{"compound": "ordered InP0.2As0.8", "space_group": "Cm", "system": "Cu_i⁰, supercell of 30 atoms", "method": "r2SCAN", "largest atomic shift in the host crystal [Å]": 0.080}
{"compound": "Ga3AsSb2", "space_group": "P3m1", "system": "Ga_i⁰, supercell of 24 atoms", "method": "PBEsol", "largest atomic shift in the host crystal [Å]": 0.141}
{"compound": "SnZnO3", "space_group": "R32", "system": "Li_i⁰, supercell of 40 atoms", "method": "PBEsol", "largest atomic shift in the host crystal [Å]": 0.482}
{"compound": "Al2ScBiO6", "space_group": "R3", "system": "Li_i⁰, supercell of 40 atoms", "method": "r2SCAN", "largest atomic shift in the host crystal [Å]": 1.144}
{"compound": "TiSi3C4", "space_group": "R3m", "system": "Cu_i⁰, supercell of 32 atoms", "method": "PBEsol", "largest atomic shift in the host crystal [Å]": 0.141}
{"compound": "rock-salt BaSe", "space_group": "Fm-3m", "system": "neutral H interstitial, 32-atom cell", "method": "PBEsol", "largest atomic shift in the host crystal [Å]": 0.059}
{"compound": "AlGa5As6", "space_group": "P3m1", "system": "F_i⁰, supercell of 36 atoms", "method": "PBE", "largest atomic shift in the host crystal [Å]": 0.312}
{"compound": "Ba2ZrTiO6", "space_group": "Amm2", "system": "neutral Ba interstitial, 30-atom cell", "method": "PBEsol", "largest atomic shift in the host crystal [Å]": 0.756}
{"compound": "GeSi9", "space_group": "Cm", "system": "neutral Si interstitial, 30-atom cell", "method": "PBE", "largest atomic shift in the host crystal [Å]": 0.205}
{"compound": "β-ZrSi", "space_group": "Cmcm", "system": "neutral N interstitial, 24-atom cell", "method": "PBE", "largest atomic shift in the host crystal [Å]": 0.131}
{"compound": "AlRe2B2", "space_group": "Cmmm", "system": "C_i⁰, supercell of 25 atoms", "method": "r2SCAN", "largest atomic shift in the host crystal [Å]": 0.263}
{"compound": "ordered Mg0.5Cd0.5S", "space_group": "I-42d", "system": "H_i⁰, supercell of 32 atoms", "method": "r2SCAN", "largest atomic shift in the host crystal [Å]": 0.381}